Simulation summary

According to BLYP, the (100) D022 VPd3 surface (I4/mmm) (3.8 Å thick layer) (remark: not the ground state; doubtful) has a vacuum work function of 4.27 eV.
According to r²SCAN+D3(BJ), the (001) Au3InSb2 surface (I4/mmm) (8.6 Å thick layer) has a vacuum work function of 4.58 eV.
At the vdW-DF2 level, the (11-20) ordered MnCoSi0.5Ge0.5 surface (P-6m2) (6.0 Å thick layer) shows a vacuum work function of 4.99 eV.
At the r²SCAN+D3(BJ)+SOC level, the (001) MgLa3Al surface (Cmcm) (5.4 Å thick layer) shows a vacuum work function of 3.12 eV.
At the TASK level, the (100) CuNiO2 surface (C2/m) (7.2 Å thick layer) (remark: doubtful) shows a vacuum work function of 4.15 eV.
At the vdW-DF-C09 level, the (001) Ir2Ni surface (I4/mmm) (16.2 Å thick layer) shows a vacuum work function of 5.59 eV.
At the r2SCAN level, the (311) BaBi3 surface (Pm-3m) (4.6 Å thick layer) (remark: doubtful) shows a vacuum work function of 2.81 eV.
At the MS-PBEl level, the (110) Heusler GdAu2In surface (4.9 Å thick layer) shows a vacuum work function of 3.74 eV.
At the BEEF-vdW level, a (001) thin film of Pd2Au4In3 (thickness ≈ 8 Å, indices referred to the ordered cell) shows a vacuum work function of 4.78 eV.
According to vdW-DF3-opt2, a (110) thin film of TiRu2Si (roughly 15 Å in thickness, outermost Si sites occupied by Pb) has a vacuum work function of 4.36 eV.
At the HSE06 level, the (0001) V4Mo3 surface (R-3m) (18.6 Å thick layer) shows a vacuum work function of 3.84 eV.
According to r2SCAN, the (100) PdZrSb2 surface (P4/nmm) (4.2 Å thick layer) has a vacuum work function of 4.17 eV.